Calculated properties

Compound  Symmetry  Method  Elastic stiffness C46 [GPa]
monoclinic Ag2SnF8  C2/m  DFT (r2SCAN)  4.8